the surface reaction TiBr4(ads) + H(ads) → TiBr3(ads) + HBr(ads) on N/Ti-terminated TiN(100) was studied in harmonic transition-state theory on rev-vdW-DF2 (remark: this method missed its lab check on barriers; freeing the products takes more than this barrier; only an estimate, as no saddle converged; a reactant or product has no intact minimum), where its common logarithm of the rate constant of the forward reaction in s⁻¹ per site, at 200 °C and unit coverages equals -6.4, its common logarithm of the rate constant of the forward reaction in s⁻¹ per site, at 300 °C and unit coverages equals -2.9 and its common logarithm of the rate constant of the forward reaction in s⁻¹ per site, at 400 °C and unit coverages equals -0.4.
Within r²SCAN with HSE06 band edges, the Mg_C defect in 4H-carborundum in P63mc, no. 186 (on the 2a site with 4 Si neighbours at a mean 1.89 Å, in the growth that favours it most, with chemical potentials relative to the elements of -0.31 eV for Mg and -0.59 eV for C) (remark: not checked against measurements) is found to have a defect formation energy at the valence band maximum (q = +2) of 5.09 eV, a defect formation energy at the valence band maximum (q = +1) of 7.10 eV, a defect formation energy at the valence band maximum (q = 0) of 8.96 eV, a defect formation energy at the valence band maximum (q = -1) of 12.32 eV, a defect formation energy at the valence band maximum (q = -2) of 15.63 eV and a formation energy ΔE_f with the Fermi level at the center of the bandgap of 8.23 eV.
The W_i defect in t-tellurium was studied in HSE06 (remark: a lower state may be missing; a charge may not be stable; a further charge may be stable; this method missed its lab check), where its maximum stable charge state, q_max equals 3 e and its lowest thermodynamically stable charge state equals -2 e.
an isolated pair of neutral Nb and Sn atoms (lowest electronic state found, spin-unrestricted) was studied in scalar-relativistic Hartree-Fock (remark: unlike r2SCAN's), where its net unpaired electron count at an internuclear distance of 0.45 Å equals 5.
The As_i defect in cassiterite (tin(IV) oxide) was studied in DD-RSH-CAM (remark: a lower state may be missing; an unsure finite-size correction; the host's gap may be too wide; this method missed its lab check), where its charge-state transition level (+5/+3) referenced to the VBM equals 2.48 eV and its charge-state transition level (+5/+3) under the CBM equals 1.67 eV.
vacant N site near the boundary between Al2O3 and GaN(0001) (6.2 Å into the GaN from interface 2, the N face, (000-1), of GaN against Al2O3, at a site bonded to 4 Ga) was studied in HSE06 (remark: one site in one model; this method missed its lab check), where its defect effective U parameter centered on charge state +2 equals -0.08 eV, its defect effective U parameter centered on charge state +1 equals 2.66 eV and its defect effective U parameter centered on charge state 0 equals 0.09 eV.
The reaction Si-N + H2O → Si-OH + H-N of one molecule with one Si-N bond in SiBCN glass (H atomic fraction 8%, model stoichiometry Si28B24N54C8H10) (at one 1.74 Å bond picked as typical, with the attacked Si bonded to 4 N, and the leaving N to 1 B and 2 Si at angles of 116° and 121° to the bond, at the transition state) was studied in r²SCAN+rVV10 (remark: the glass is a bond-switching model; other bonds change too; the attacked bond doesn't fully break), where its imaginary vibrational frequency with the remaining glass atoms frozen equals 1086 1/cm, its d(Si–N) between the attacked and leaving atoms equals 1.91 Å, its distance of the molecule's oxygen atom from the attacked silicon atom equals 1.85 Å, its interatomic distance between the reacting molecule's O and the migrating H equals 1.29 Å and its leaving N–transferred H separation equals 1.24 Å.
Within rev-vdW-DF2, the band of the torsion of CH3 bonded to N (the lower in wavenumber of 2 such; 4 modes per cell) at the reacting site after the step Hf(NMe2)4 → Hf(NMe2)3* + NMe2* on clean (0001) surface of ruthenium (1.0 nm² cell) (remark: not checked against measurements; the product may have lower forms) is found to have an integrated IR absorption intensity per cell, polarised along the surface normal of 0.3 km/mol.
The band of the skeletal bend at Hf bonded to F and six O (mixed with the skeletal bend at W bonded to five F and two O; the 2nd highest in wavenumber of 4 such; one mode per cell) at the reacting site after the step O-H* + WF6 → O-WF5* + HF on hydroxylated monoclinic HfO2(-111) slab carrying 2.3 bridging and 2.3 terminal OH groups per square nanometer (1.3 nm² cell) was studied in PBEsol (remark: such values missed their lab check in r2SCAN+rVV10; the product may have lower forms), where its harmonic frequency equals 554 1/cm.
Within r2SCAN, an In atom (bonded to 6 O; 3.80 Å from the defect) at an O vacancy holding one H (charge -1; as H on metal; the missing O was bonded to 1 In, 1 Ga and 1 Zn; nearest metals In at 1.7 Å, In at 2.0 Å, In at 2.3 Å, Zn at 2.3 Å and Zn at 3.7 Å) in amorphous mixed oxide of indium, gallium and zinc in the atomic proportions 5:1:6 (remark: not checked against measurements; a learned potential made the glass; the structure isn't a minimum in HSE06; metals trap two of the electrons, and in HSE06 such forms are almost never as stable as charge +1; without the cell's charged background, about 0.2 eV higher per unit of positive charge; with the core hole its sign may differ) is found to have an initial-state In 1s core-level shift (CLS) from the mean In binding energy in the defect-free film of -0.32 eV and an initial-state ΔBE(In 1s) vs. the same atom without the defect of 0.03 eV.
Al substituting for W at the coincidence interface of tetragonal WSi2(110) with Ti-terminated TiN(111) (substituting on the most compressed W site, one solute atom per 0.71 nm², matched at 4:9 surface cells, rotated by 0.2°, TiN strained by 1.2% and 0.4%) was studied in r2SCAN (remark: not checked against measurements; an idealized interface, with no sites tried inside the TiN), where its solute binding energy relative to a substitutional site in bulk WSi2, negative if bound equals -0.53 eV.
Within B2GP-PLYP-D3(BJ)//ωB97X-D3(BJ), the gas-phase dissociative ionization e⁻ + MoCp2Me2 → MoCp2Me + CH3⁺ + 2 e⁻ (remark: not checked against measurements) is found to have a thermochemical onset at 0 K of 11.78 eV.